formula & space group & case & theory & result \\
\hline
Fe3Co2Ni & Cmmm & (010) surface plane, 11.7 Å film & MACE-MPA-0 (machine-learned potential) & surface energy 2.35 J/m2 \\
CoCu & P-6m2 & (11-20) surface plane, 8.6 Å film & SevenNet-0 (machine-learned potential) & surface energy 1.85 J/m2 \\
Pb2Al3GaO8 & P1 & - & LDA & V/N 13.8 Å³ per atom \\
SnPbO2 & P4/nmm & neutral lead-on-tin antisite, 32-atom cell & r2SCAN & calculated maximum bandgap in the neighbourhood of the Fermi energy 0.820 eV; calculated energy separation between the highest filled and lowest empty states 0.820 eV \\
IrCo2Ga3 & P4/mmm & (110) surface plane, 6.2 Å film & PBEsol & mean distance to the closest neighbouring atom 2.460 Å; film thickness t from the outermost nuclear positions 4.491 Å; shortest interatomic contact 2.375 Å \\
AlIn2P2As & Cm & - & PET-MAD-S 1.6+D3(BJ) (machine-learned potential) & longitudinal wave speed cL in a polycrystal 5.021 km/s; isotropic aggregate VS 2.733 km/s; θD from elastic constants 313.1 K \\
HfTiV2O8 & Pm & - & PBE & V/N 17.2 Å³ per atom \\
CoPtGeSi & Pmn21 & (100) surface, 5.2 Å film & PW91 & density of states within about 0.2 eV of the Fermi energy 0.574 states/eV per atom \\